DFT results

1. Na5CuPoO2 (No. 123): DFT (r2SCAN) heat of formation -1.17 eV atom⁻¹